Relaxed structures from a DFT study of Cu(hfac)(vtms) adsorbed on Al-terminated θ-CuAl2(001) precovered with 1.6 hfac per nm²

They can include metastable forms and reference structures, such as a clean host or a free molecule. Learned potentials proposed many of the starting structures, and made any amorphous part.

A slab (Al80C25Cu31F24H16O8Si), relaxed in rev-vdW-DF2 with the first 60 atoms held:
185
Lattice="13.5152 0 0 0 13.5152 0 0 0 30" pbc="T T F"
Al 2.275 0.068 6
Al 5.474 0.428 6
Al 13.447 2.275 6
Al 3.131 2.635 6
Al 7.681 2.771 6
Al 10.88 3.131 6
Al 5.338 4.978 6
Al 8.537 5.338 6
Al 13.087 5.474 6
Al 2.771 5.834 6
Al 10.744 7.681 6
Al 0.428 8.041 6
Al 4.978 8.177 6
Al 8.177 8.537 6
Al 2.635 10.384 6
Al 5.834 10.744 6
Al 10.384 10.88 6
Al 0.068 11.24 6
Al 8.041 13.087 6
Al 11.24 13.447 6
Cu 0 0 7.218
Cu 9.461 1.352 7.218
Cu 5.406 2.703 7.218
Cu 1.352 4.055 7.218
Cu 10.812 5.406 7.218
Cu 6.758 6.758 7.218
Cu 2.703 8.109 7.218
Cu 12.164 9.461 7.218
Cu 8.109 10.812 7.218
Cu 4.055 12.164 7.218
Al 3.987 0.924 8.435
Al 7.186 1.284 8.435
Al 11.736 1.419 8.435
Al 1.419 1.779 8.435
Al 9.393 3.627 8.435
Al 12.591 3.987 8.435
Al 3.627 4.122 8.435
Al 6.826 4.482 8.435
Al 1.284 6.33 8.435
Al 4.482 6.69 8.435
Al 9.033 6.826 8.435
Al 12.232 7.186 8.435
Al 6.69 9.033 8.435
Al 9.889 9.393 8.435
Al 0.924 9.529 8.435
Al 4.122 9.889 8.435
Al 12.096 11.736 8.435
Al 1.779 12.096 8.435
Al 6.33 12.232 8.435
Al 9.529 12.591 8.435
Cu 0 0 9.653
Cu 9.461 1.352 9.653
Cu 5.406 2.703 9.653
Cu 1.352 4.055 9.653
Cu 10.812 5.406 9.653
Cu 6.758 6.758 9.653
Cu 2.703 8.109 9.653
Cu 12.164 9.461 9.653
Cu 8.109 10.812 9.653
Cu 4.055 12.164 9.653
Al 10.401 10.929 10.736
Al 2.28 0.06 10.789
Al 5.501 0.419 10.785
Al 13.416 2.302 10.768
Al 10.878 3.121 10.843
Al 5.311 5.008 10.841
Al 8.511 5.253 10.791
Al 13.108 5.476 10.824
Al 2.802 5.835 10.829
Al 10.658 7.743 10.787
Al 0.431 8.054 10.787
Al 2.633 10.388 10.813
Al 8.02 13.1 10.844
Al 11.26 13.464 10.85
Al 3.145 2.622 10.856
Al 7.669 2.681 10.935
Al 4.959 8.139 10.899
Al 0.103 11.243 10.906
Al 8.06 8.591 10.959
Al 5.826 10.719 10.964
Cu 13.511 0.006 12.148
Cu 9.473 1.332 12.102
Cu 1.431 4.074 12.059
Cu 2.653 8.059 12.072
Cu 12.216 9.482 12.132
Cu 8.103 10.863 12.098
Cu 4.067 12.155 12.139
Cu 5.407 2.782 12.172
Cu 10.795 5.402 12.176
Cu 6.741 6.764 12.197
Al 12.332 7.133 12.912
Al 6.987 4.475 13.042
Al 9.097 6.993 12.996
Al 4.043 0.985 13.078
Al 11.846 1.6 13.126
Al 9.707 12.584 13.073
Al 1.293 1.903 13.167
Al 1.389 6.288 13.222
Al 10.035 9.829 13.21
Al 3.769 9.907 13.274
Al 6.323 12.277 13.307
Al 7.179 1.284 13.395
Al 9.883 3.506 13.351
Al 3.565 4.123 13.373
Al 12.863 4.24 13.366
Al 12.295 11.682 13.352
Al 2.013 12.829 13.414
Al 4.518 7.039 13.475
Al 0.787 9.019 13.501
Al 6.591 9.187 13.565
O 9.37 8.425 14.243
O 2.059 10.21 14.158
O 8.31 3.764 14.252
O 10.796 2.492 14.674
O 6.375 10.957 14.725
C 1.62 11.429 14.848
C 7.788 2.59 14.996
O 1.276 5.877 14.978
C 8.1 8.753 14.992
O 3.166 3.595 15.071
F 6.023 4.158 15.193
C 0.287 4.864 15.23
O 13.439 9.015 15.193
C 0.133 11.383 15.2
F 8.116 6.367 15.311
Cu 3.339 5.967 15.443
C 10.116 1.872 15.686
C 2.093 3.108 15.711
F 12.2 6.584 15.718
C 13.116 10.166 15.662
C 7.269 10.931 15.734
C 8.783 1.899 15.842
C 0.827 3.618 15.788
C 8.209 9.969 15.849
H 13.34 12.267 15.768
C 6.74 3.19 15.905
C 7.951 7.582 15.949
F 3.755 11.609 15.898
F 12.031 0.526 15.99
C 2.423 11.426 16.145
F 3.314 1.096 16.162
C 12.757 5.434 16.183
F 5.856 2.292 16.363
H 0.132 3.043 16.403
F 11.732 4.562 16.38
F 6.572 13.126 16.358
F 6.72 7.575 16.506
F 11.097 11.141 16.473
C 11.026 1.184 16.667
H 8.368 1.355 16.692
C 2.465 2.014 16.697
H 8.888 9.989 16.702
F 2.32 10.238 16.8
C 12.039 10.196 16.757
C 7.035 11.941 16.84
F 11.416 9.019 16.898
F 7.237 3.854 16.978
H 4.553 4.427 17
F 8.851 7.562 16.964
F 2.024 12.378 17.006
F 1.384 1.362 17.176
C 4.378 5.481 17.209
H 5.264 6.11 17.299
H 4.419 8.881 17.273
F 10.39 0.285 17.434
F 13.259 5.725 17.415
F 11.657 2.053 17.497
H 0.903 8.261 17.51
F 8.159 12.194 17.545
C 3.144 5.913 17.637
H 2.348 5.157 17.689
F 6.102 11.482 17.708
F 3.119 2.545 17.77
F 12.589 10.538 17.944
C 4.327 8.657 18.346
C 1.217 8.171 18.558
Si 2.936 7.45 18.715
H 5.291 8.258 18.695
H 4.154 9.61 18.869
H 1.169 9.168 19.021
H 0.489 7.526 19.07
C 3.149 6.795 20.47
H 4.149 6.362 20.617
H 2.404 6.018 20.701
H 3.019 7.61 21.199

A slab (Al80C25Cu31F24H16O8Si), relaxed in rev-vdW-DF2 with the first 60 atoms held:
185
Lattice="13.5152 0 0 0 13.5152 0 0 0 30" pbc="T T F"
Al 2.275 0.068 6
Al 5.474 0.428 6
Al 13.447 2.275 6
Al 3.131 2.635 6
Al 7.681 2.771 6
Al 10.88 3.131 6
Al 5.338 4.978 6
Al 8.537 5.338 6
Al 13.087 5.474 6
Al 2.771 5.834 6
Al 10.744 7.681 6
Al 0.428 8.041 6
Al 4.978 8.177 6
Al 8.177 8.537 6
Al 2.635 10.384 6
Al 5.834 10.744 6
Al 10.384 10.88 6
Al 0.068 11.24 6
Al 8.041 13.087 6
Al 11.24 13.447 6
Cu 0 0 7.218
Cu 9.461 1.352 7.218
Cu 5.406 2.703 7.218
Cu 1.352 4.055 7.218
Cu 10.812 5.406 7.218
Cu 6.758 6.758 7.218
Cu 2.703 8.109 7.218
Cu 12.164 9.461 7.218
Cu 8.109 10.812 7.218
Cu 4.055 12.164 7.218
Al 3.987 0.924 8.435
Al 7.186 1.284 8.435
Al 11.736 1.419 8.435
Al 1.419 1.779 8.435
Al 9.393 3.627 8.435
Al 12.591 3.987 8.435
Al 3.627 4.122 8.435
Al 6.826 4.482 8.435
Al 1.284 6.33 8.435
Al 4.482 6.69 8.435
Al 9.033 6.826 8.435
Al 12.232 7.186 8.435
Al 6.69 9.033 8.435
Al 9.889 9.393 8.435
Al 0.924 9.529 8.435
Al 4.122 9.889 8.435
Al 12.096 11.736 8.435
Al 1.779 12.096 8.435
Al 6.33 12.232 8.435
Al 9.529 12.591 8.435
Cu 0 0 9.653
Cu 9.461 1.352 9.653
Cu 5.406 2.703 9.653
Cu 1.352 4.055 9.653
Cu 10.812 5.406 9.653
Cu 6.758 6.758 9.653
Cu 2.703 8.109 9.653
Cu 12.164 9.461 9.653
Cu 8.109 10.812 9.653
Cu 4.055 12.164 9.653
Al 10.403 10.968 10.699
Al 2.271 0.085 10.806
Al 13.416 2.324 10.761
Al 3.123 2.637 10.832
Al 5.294 4.975 10.793
Al 0.394 7.974 10.768
Al 8.288 8.494 10.778
Al 0.109 11.21 10.759
Al 7.985 13.102 10.775
Al 11.238 13.507 10.837
Al 5.462 0.398 10.861
Al 7.675 2.746 10.889
Al 10.859 3.163 10.877
Al 8.568 5.325 10.939
Al 13.066 5.452 10.916
Al 2.739 5.835 10.862
Al 4.978 8.194 10.867
Al 2.659 10.345 10.877
Al 5.809 10.788 10.922
Al 10.813 7.631 10.976
Cu 13.484 0.053 12.12
Cu 9.467 1.364 12.052
Cu 5.396 2.648 12.14
Cu 1.377 4.093 12.082
Cu 2.684 8.052 12.124
Cu 12.138 9.476 12.076
Cu 8.042 10.834 12.092
Cu 6.76 6.704 12.183
Cu 3.997 12.087 12.172
Cu 10.803 5.456 12.33
Al 3.799 0.883 13.041
Al 6.633 9.031 12.977
Al 9.91 9.685 13.03
Al 12 11.81 12.967
Al 1.628 11.982 13.02
Al 11.876 1.691 13.098
Al 6.911 4.324 13.11
Al 4.415 6.438 13.066
Al 0.826 9.421 13.126
Al 9.469 12.645 13.066
Al 7.185 1.105 13.23
Al 1.294 1.865 13.153
Al 1.261 6.413 13.334
Al 9.815 3.495 13.433
Al 3.55 3.841 13.366
Al 8.866 6.776 13.448
Al 3.762 9.803 13.425
Al 6.236 12.169 13.424
Al 12.871 4.366 13.527
Al 12.147 7.371 13.542
O 9.634 8.338 14.229
O 8.199 3.505 14.323
O 5.449 9.619 14.297
O 10.791 2.407 14.671
C 7.763 2.229 14.918
O 1.56 5.681 14.979
O 2.888 9.879 15.005
C 5.745 10.877 15.045
O 3.32 3.468 15.149
O 8.428 6.103 15.05
C 10.786 7.999 15.105
F 10.816 10.415 15.164
C 0.523 4.755 15.328
Cu 3.665 5.661 15.288
C 10.132 1.57 15.54
F 5.957 3.653 15.482
F 7.898 9.9 15.452
C 8.796 1.476 15.647
F 12.112 0.277 15.706
H 6.009 6.696 15.682
C 2.25 2.936 15.762
C 0.988 3.432 15.788
C 3.334 10.835 15.844
F 3.194 0.739 15.934
F 5.719 1.489 15.867
C 6.612 2.515 15.874
C 11.2 9.275 15.872
C 4.584 11.344 15.857
F 12.535 9.363 16.046
C 6.862 10.567 16.034
F 1.359 12.152 15.981
C 9.268 6.249 16.091
C 10.351 7.039 16.141
C 5.065 6.84 16.222
H 4.666 7.862 16.208
F 13.063 6.676 16.337
H 8.412 0.766 16.385
C 11.073 0.812 16.435
H 0.255 2.861 16.363
C 13.274 5.345 16.506
C 2.604 1.752 16.642
F 7.361 11.72 16.556
H 4.808 12.148 16.561
F 12.079 4.723 16.68
C 2.232 11.38 16.725
F 9.271 4.077 17.054
H 10.922 7.035 17.063
F 10.636 9.432 17.085
F 6.474 9.792 17.081
F 10.474 13.316 17.088
F 6.938 2.697 17.172
H 5.211 4.995 17.229
C 4.628 5.922 17.166
F 1.532 1.233 17.269
C 8.946 5.384 17.287
F 1.478 10.396 17.254
F 11.652 1.625 17.355
H 1.817 7.494 17.45
F 3.502 2.124 17.587
F 7.622 5.417 17.578
F 0.415 5.237 17.696
F 2.689 12.144 17.734
H 2.957 8.646 18.176
C 2.42 7.701 18.345
F 9.613 5.754 18.402
Si 3.654 6.35 18.724
H 2.261 4.254 18.797
H 1.729 7.865 19.186
C 2.935 4.79 19.475
H 5.433 7.93 19.485
H 3.746 4.101 19.759
C 4.968 7.022 19.897
H 5.765 6.285 20.075
H 2.37 5.032 20.388
H 4.521 7.278 20.871

A slab (Al80C25Cu31F24H16O8Si), relaxed in rev-vdW-DF2 with the first 60 atoms held:
185
Lattice="13.5152 0 0 0 13.5152 0 0 0 30" pbc="T T F"
Al 2.275 0.068 6
Al 5.474 0.428 6
Al 13.447 2.275 6
Al 3.131 2.635 6
Al 7.681 2.771 6
Al 10.88 3.131 6
Al 5.338 4.978 6
Al 8.537 5.338 6
Al 13.087 5.474 6
Al 2.771 5.834 6
Al 10.744 7.681 6
Al 0.428 8.041 6
Al 4.978 8.177 6
Al 8.177 8.537 6
Al 2.635 10.384 6
Al 5.834 10.744 6
Al 10.384 10.88 6
Al 0.068 11.24 6
Al 8.041 13.087 6
Al 11.24 13.447 6
Cu 0 0 7.218
Cu 9.461 1.352 7.218
Cu 5.406 2.703 7.218
Cu 1.352 4.055 7.218
Cu 10.812 5.406 7.218
Cu 6.758 6.758 7.218
Cu 2.703 8.109 7.218
Cu 12.164 9.461 7.218
Cu 8.109 10.812 7.218
Cu 4.055 12.164 7.218
Al 3.987 0.924 8.435
Al 7.186 1.284 8.435
Al 11.736 1.419 8.435
Al 1.419 1.779 8.435
Al 9.393 3.627 8.435
Al 12.591 3.987 8.435
Al 3.627 4.122 8.435
Al 6.826 4.482 8.435
Al 1.284 6.33 8.435
Al 4.482 6.69 8.435
Al 9.033 6.826 8.435
Al 12.232 7.186 8.435
Al 6.69 9.033 8.435
Al 9.889 9.393 8.435
Al 0.924 9.529 8.435
Al 4.122 9.889 8.435
Al 12.096 11.736 8.435
Al 1.779 12.096 8.435
Al 6.33 12.232 8.435
Al 9.529 12.591 8.435
Cu 0 0 9.653
Cu 9.461 1.352 9.653
Cu 5.406 2.703 9.653
Cu 1.352 4.055 9.653
Cu 10.812 5.406 9.653
Cu 6.758 6.758 9.653
Cu 2.703 8.109 9.653
Cu 12.164 9.461 9.653
Cu 8.109 10.812 9.653
Cu 4.055 12.164 9.653
Al 2.852 5.773 10.741
Al 10.698 7.684 10.712
Al 8.194 8.516 10.729
Al 2.546 10.421 10.718
Al 2.268 0.105 10.764
Al 5.503 0.413 10.778
Al 13.395 2.274 10.789
Al 3.119 2.626 10.797
Al 10.892 3.114 10.818
Al 5.028 8.238 10.832
Al 8.068 13.061 10.839
Al 7.665 2.778 10.872
Al 5.411 4.939 10.863
Al 8.51 5.319 10.919
Al 13.049 5.438 10.946
Al 0.39 7.979 10.851
Al 5.88 10.791 10.943
Al 10.408 10.96 10.874
Al 13.495 11.27 10.893
Al 11.242 13.499 10.913
Cu 9.45 1.325 12.116
Cu 1.328 4.017 12.05
Cu 2.7 8.109 12.097
Cu 8.154 10.807 12.103
Cu 4.111 12.16 12.108
Cu 13.463 13.491 12.118
Cu 5.333 2.713 12.167
Cu 10.753 5.379 12.161
Cu 6.741 6.677 12.2
Cu 12.16 9.516 12.201
Al 3.822 0.899 13.034
Al 7.034 1.076 12.97
Al 1.349 6.284 12.989
Al 4.343 6.547 12.974
Al 9.811 9.207 12.978
Al 4.033 9.902 13.027
Al 1.816 12.114 13.032
Al 1.278 1.757 13.121
Al 9.395 3.555 13.119
Al 6.868 8.943 13.098
Al 1.005 9.612 13.055
Al 11.841 7.288 13.176
Al 11.806 1.537 13.289
Al 3.334 3.743 13.425
Al 12.654 4.072 13.375
Al 8.931 6.721 13.429
Al 9.273 12.698 13.437
Al 12.294 11.679 13.502
Al 6.415 12.095 13.546
Al 6.104 4.609 13.606
O 5.443 9.497 14.208
O 10.884 12.653 14.359
O 8.422 3.647 14.542
O 0.881 6.125 14.679
O 8.239 12.115 14.871
C 11.442 0.371 14.995
C 5.885 10.696 15.003
C 13.487 5.116 15.085
O 13.108 11.363 15.081
F 6.502 1.71 15.215
O 2.894 3.917 15.203
Cu 3.951 5.624 15.222
O 8.973 6.583 15.19
F 11.94 6.998 15.172
C 7.265 4.038 15.256
F 3.525 10.801 15.28
F 9.166 1.028 15.378
F 10.292 9.968 15.705
C 8.189 11.077 15.703
C 7.076 10.319 15.805
C 12.563 0.035 15.904
C 10.421 1.104 15.886
F 10.773 2.427 15.942
C 1.81 3.527 15.936
C 0.549 4.019 15.892
C 12.427 5.808 15.914
H 4.433 8.06 15.905
C 4.733 11.047 15.924
C 6.698 2.83 16.013
H 5.945 6.994 15.952
C 13.182 12.353 15.98
F 11.345 5.071 16.154
C 4.89 7.118 16.221
C 7.571 5.008 16.34
C 8.407 6.059 16.263
H 1.513 7.72 16.264
F 4.749 12.35 16.267
F 2.699 1.353 16.378
F 5.488 3.122 16.541
H 7.023 9.508 16.533
C 9.437 10.717 16.493
H 13.355 3.523 16.56
H 12.76 0.752 16.699
F 1.766 11.719 16.932
F 10.126 11.788 16.903
F 7.481 2.397 17.024
C 2.178 2.473 16.959
H 2.404 9.111 16.951
F 12.83 6.353 17.063
F 4.673 10.334 17.076
F 10.332 0.721 17.178
C 4.278 6.343 17.197
C 1.841 8.201 17.198
C 0.46 11.981 17.214
H 7.184 4.783 17.334
F 9.941 7.39 17.5
H 4.874 5.518 17.615
C 8.748 6.769 17.568
F 9.145 9.983 17.573
F 1.122 2.085 17.708
H 0.941 8.52 17.744
F 3.127 2.939 17.81
F 13.458 10.853 17.768
F 7.802 7.714 17.877
Si 2.857 7.031 18.248
F 0.445 12.94 18.162
H 1.272 5.085 18.29
F 8.786 5.925 18.626
C 1.834 5.67 19.028
H 4.375 8.771 19.215
H 2.467 4.976 19.6
C 3.737 7.973 19.622
H 1.107 6.115 19.726
H 4.37 7.306 20.226
H 2.999 8.437 20.294

A slab (Al80C25Cu31F24H16O8Si), relaxed in rev-vdW-DF2 with the first 60 atoms held:
185
Lattice="13.5152 0 0 0 13.5152 0 0 0 30" pbc="T T F"
Al 2.275 0.068 6
Al 5.474 0.428 6
Al 13.447 2.275 6
Al 3.131 2.635 6
Al 7.681 2.771 6
Al 10.88 3.131 6
Al 5.338 4.978 6
Al 8.537 5.338 6
Al 13.087 5.474 6
Al 2.771 5.834 6
Al 10.744 7.681 6
Al 0.428 8.041 6
Al 4.978 8.177 6
Al 8.177 8.537 6
Al 2.635 10.384 6
Al 5.834 10.744 6
Al 10.384 10.88 6
Al 0.068 11.24 6
Al 8.041 13.087 6
Al 11.24 13.447 6
Cu 0 0 7.218
Cu 9.461 1.352 7.218
Cu 5.406 2.703 7.218
Cu 1.352 4.055 7.218
Cu 10.812 5.406 7.218
Cu 6.758 6.758 7.218
Cu 2.703 8.109 7.218
Cu 12.164 9.461 7.218
Cu 8.109 10.812 7.218
Cu 4.055 12.164 7.218
Al 3.987 0.924 8.435
Al 7.186 1.284 8.435
Al 11.736 1.419 8.435
Al 1.419 1.779 8.435
Al 9.393 3.627 8.435
Al 12.591 3.987 8.435
Al 3.627 4.122 8.435
Al 6.826 4.482 8.435
Al 1.284 6.33 8.435
Al 4.482 6.69 8.435
Al 9.033 6.826 8.435
Al 12.232 7.186 8.435
Al 6.69 9.033 8.435
Al 9.889 9.393 8.435
Al 0.924 9.529 8.435
Al 4.122 9.889 8.435
Al 12.096 11.736 8.435
Al 1.779 12.096 8.435
Al 6.33 12.232 8.435
Al 9.529 12.591 8.435
Cu 0 0 9.653
Cu 9.461 1.352 9.653
Cu 5.406 2.703 9.653
Cu 1.352 4.055 9.653
Cu 10.812 5.406 9.653
Cu 6.758 6.758 9.653
Cu 2.703 8.109 9.653
Cu 12.164 9.461 9.653
Cu 8.109 10.812 9.653
Cu 4.055 12.164 9.653
Al 10.402 10.967 10.701
Al 2.272 0.087 10.803
Al 13.419 2.324 10.762
Al 3.123 2.639 10.84
Al 5.295 4.976 10.795
Al 0.393 7.976 10.767
Al 8.288 8.493 10.779
Al 0.108 11.212 10.759
Al 7.984 13.101 10.776
Al 11.238 13.506 10.835
Al 5.46 0.399 10.863
Al 7.676 2.743 10.884
Al 10.861 3.162 10.875
Al 8.571 5.323 10.938
Al 13.067 5.451 10.915
Al 2.74 5.836 10.861
Al 4.981 8.197 10.863
Al 2.656 10.349 10.875
Al 5.81 10.788 10.924
Al 10.814 7.632 10.976
Cu 13.485 0.057 12.118
Cu 9.469 1.363 12.051
Cu 5.393 2.647 12.14
Cu 1.378 4.093 12.083
Cu 2.685 8.059 12.118
Cu 12.137 9.479 12.075
Cu 8.043 10.832 12.095
Cu 6.769 6.701 12.188
Cu 3.997 12.089 12.17
Cu 10.81 5.455 12.328
Al 3.793 0.884 13.048
Al 6.634 9.028 12.981
Al 9.908 9.675 13.029
Al 12.004 11.811 12.969
Al 1.631 11.995 13.02
Al 11.88 1.692 13.097
Al 6.924 4.311 13.096
Al 4.421 6.454 13.058
Al 0.829 9.434 13.121
Al 9.473 12.644 13.065
Al 7.183 1.101 13.227
Al 1.288 1.869 13.168
Al 1.257 6.421 13.313
Al 9.825 3.496 13.434
Al 3.557 3.866 13.367
Al 3.767 9.806 13.417
Al 6.234 12.167 13.424
Al 12.877 4.377 13.536
Al 8.876 6.764 13.455
Al 12.155 7.376 13.537
O 9.637 8.329 14.234
O 8.207 3.496 14.318
O 5.447 9.616 14.302
O 10.8 2.405 14.671
C 7.771 2.221 14.914
O 1.589 5.681 14.953
O 2.878 9.896 14.988
C 5.74 10.876 15.047
O 3.332 3.438 15.127
O 8.472 6.073 15.058
C 10.798 7.999 15.103
F 10.812 10.415 15.155
C 0.546 4.765 15.326
Cu 3.622 5.749 15.291
C 10.141 1.563 15.536
F 5.961 3.637 15.478
F 7.893 9.901 15.457
C 8.806 1.465 15.639
H 6.124 6.296 15.643
F 12.123 0.272 15.704
C 2.266 2.937 15.76
C 1.006 3.439 15.785
C 3.324 10.847 15.832
F 5.744 1.476 15.89
C 6.628 2.51 15.876
C 11.197 9.279 15.869
C 4.578 11.346 15.855
F 1.385 12.219 15.937
F 3.236 0.763 16.004
C 6.857 10.568 16.037
C 9.313 6.228 16.096
C 10.385 7.032 16.141
H 5.051 7.714 16.146
F 12.53 9.375 16.052
C 5.231 6.632 16.181
F 13.116 6.702 16.338
H 8.422 0.753 16.375
C 11.083 0.807 16.431
H 0.276 2.883 16.378
C 13.343 5.376 16.52
F 7.356 11.721 16.558
H 4.801 12.149 16.561
C 2.619 1.78 16.676
C 2.216 11.409 16.695
F 12.162 4.752 16.761
F 9.333 4.053 17.052
H 10.962 7.037 17.059
F 10.623 9.435 17.078
F 6.467 9.794 17.084
F 10.484 13.31 17.084
F 6.966 2.711 17.169
H 5.012 4.825 17.248
C 4.632 5.851 17.162
F 1.416 10.444 17.188
F 1.546 1.261 17.301
C 9.004 5.358 17.293
F 11.66 1.621 17.351
F 3.494 2.196 17.628
F 7.683 5.384 17.596
H 1.832 7.594 17.56
F 0.544 5.295 17.679
H 3.21 8.703 17.722
F 2.668 12.146 17.726
C 2.636 7.917 18.236
F 9.68 5.728 18.403
Si 3.796 6.532 18.71
H 2.31 4.533 19.051
H 2.172 8.379 19.121
H 5.7 8.074 19.196
C 3.016 5.115 19.657
C 5.214 7.243 19.729
H 5.981 6.481 19.936
H 3.799 4.428 20.013
H 2.475 5.487 20.541
H 4.845 7.624 20.694

A slab (Al80C25Cu31F24H16O8Si), relaxed in rev-vdW-DF2 with the first 60 atoms held:
185
Lattice="13.5152 0 0 0 13.5152 0 0 0 30" pbc="T T F"
Al 2.275 0.068 6
Al 5.474 0.428 6
Al 13.447 2.275 6
Al 3.131 2.635 6
Al 7.681 2.771 6
Al 10.88 3.131 6
Al 5.338 4.978 6
Al 8.537 5.338 6
Al 13.087 5.474 6
Al 2.771 5.834 6
Al 10.744 7.681 6
Al 0.428 8.041 6
Al 4.978 8.177 6
Al 8.177 8.537 6
Al 2.635 10.384 6
Al 5.834 10.744 6
Al 10.384 10.88 6
Al 0.068 11.24 6
Al 8.041 13.087 6
Al 11.24 13.447 6
Cu 0 0 7.218
Cu 9.461 1.352 7.218
Cu 5.406 2.703 7.218
Cu 1.352 4.055 7.218
Cu 10.812 5.406 7.218
Cu 6.758 6.758 7.218
Cu 2.703 8.109 7.218
Cu 12.164 9.461 7.218
Cu 8.109 10.812 7.218
Cu 4.055 12.164 7.218
Al 3.987 0.924 8.435
Al 7.186 1.284 8.435
Al 11.736 1.419 8.435
Al 1.419 1.779 8.435
Al 9.393 3.627 8.435
Al 12.591 3.987 8.435
Al 3.627 4.122 8.435
Al 6.826 4.482 8.435
Al 1.284 6.33 8.435
Al 4.482 6.69 8.435
Al 9.033 6.826 8.435
Al 12.232 7.186 8.435
Al 6.69 9.033 8.435
Al 9.889 9.393 8.435
Al 0.924 9.529 8.435
Al 4.122 9.889 8.435
Al 12.096 11.736 8.435
Al 1.779 12.096 8.435
Al 6.33 12.232 8.435
Al 9.529 12.591 8.435
Cu 0 0 9.653
Cu 9.461 1.352 9.653
Cu 5.406 2.703 9.653
Cu 1.352 4.055 9.653
Cu 10.812 5.406 9.653
Cu 6.758 6.758 9.653
Cu 2.703 8.109 9.653
Cu 12.164 9.461 9.653
Cu 8.109 10.812 9.653
Cu 4.055 12.164 9.653
Al 5.497 0.409 10.745
Al 13.425 2.313 10.768
Al 10.853 3.156 10.841
Al 5.284 4.992 10.755
Al 2.751 5.839 10.842
Al 0.43 7.999 10.793
Al 8.161 8.524 10.808
Al 5.822 10.721 10.822
Al 10.391 10.907 10.787
Al 0.128 11.233 10.811
Al 8.032 13.06 10.785
Al 2.253 0.095 10.934
Al 7.719 2.834 10.859
Al 13.081 5.443 10.923
Al 10.727 7.648 10.872
Al 4.987 8.202 10.877
Al 2.676 10.352 10.885
Al 11.232 13.469 10.851
Al 3.139 2.634 10.966
Al 8.57 5.415 10.974
Cu 10.815 5.387 12.028
Cu 13.471 0.016 12.085
Cu 5.453 2.65 12.141
Cu 6.748 6.78 12.119
Cu 2.766 8.145 12.149
Cu 12.157 9.425 12.119
Cu 8.08 10.751 12.122
Cu 3.964 12.138 12.121
Cu 9.467 1.364 12.166
Cu 1.386 4.074 12.217
Al 7.194 0.95 13.021
Al 11.889 1.693 13.028
Al 9.918 9.338 13.043
Al 1.329 1.807 13.144
Al 6.7 4.539 13.09
Al 1.266 6.41 13.13
Al 4.477 6.567 13.108
Al 0.889 9.578 13.092
Al 12.05 11.744 13.089
Al 9.555 12.539 13.087
Al 4.512 0.667 13.308
Al 12.277 7.199 13.285
Al 6.192 11.864 13.283
Al 9.711 3.487 13.419
Al 3.693 4.057 13.391
Al 1.648 12.141 13.354
Al 7.386 8.682 13.497
Al 12.594 4.297 13.552
Al 3.687 10.093 13.607
Al 9.466 6.699 13.78
O 8.095 4.154 14.191
O 5.404 10.493 14.337
O 11.182 6.663 14.702
C 2.013 0.912 14.922
O 1.704 13.058 14.86
C 8.905 5.146 14.99
C 6.191 9.468 15.033
O 3.93 3.39 15.098
C 11.509 5.286 15.12
O 3.144 9.3 15.146
C 10.244 4.434 15.165
C 3.504 1.024 15.253
C 4.178 2.212 15.556
F 7.691 11.246 15.633
C 5.33 8.435 15.673
C 3.973 8.455 15.75
H 3.838 0.156 15.838
F 6.5 2.647 15.85
F 2.443 6.616 15.809
F 13.395 1.259 15.948
F 9.968 0.998 15.968
H 10.262 3.74 16.019
F 6.791 5.608 15.992
F 10.698 9.6 16.002
C 1.211 1.5 16.09
F 12.87 9.332 16.11
C 6.964 10.19 16.138
F 1.379 2.843 16.179
H 5.862 7.671 16.238
C 8.131 5.422 16.259
F 13.288 6.162 16.446
C 5.407 2.152 16.482
C 12.173 5.385 16.478
H 10.208 11.84 16.485
C 3.248 7.412 16.592
F 7.832 9.361 16.749
F 8.575 6.563 16.844
C 11.773 9.668 16.841
F 5.708 0.894 16.87
F 12.545 4.148 16.905
F 6.163 10.729 17.092
F 8.196 4.444 17.192
F 4.089 6.586 17.245
H 2.234 12.122 17.193
C 11.026 12.066 17.165
C 9.958 0.809 17.328
F 1.566 0.982 17.302
F 11.362 5.903 17.436
H 3.655 11.063 17.355
F 2.439 7.994 17.499
C 11.951 11.063 17.47
F 8.736 0.311 17.639
F 5.189 2.897 17.582
C 11.082 13.345 17.744
F 11.606 8.737 17.79
H 2.038 10.467 17.789
C 2.696 11.347 17.82
F 10.086 2.007 17.905
O 12.952 11.125 18.243
O 11.92 0.281 18.572
H 3.671 0.758 19.074
H 5.081 13.198 19.147
Cu 13.384 12.715 19.265
Si 2.999 11.91 19.582
C 4.112 13.423 19.616
H 4.738 10.204 20.081
H 1.391 1.001 20.242
H 3.129 9.612 20.543
C 3.783 10.498 20.543
C 1.388 12.352 20.489
H 4.306 0.234 20.649
C 0.892 0.133 20.684
H 0.989 11.576 21.16
H 0.191 0.365 21.492
H 3.985 10.771 21.59
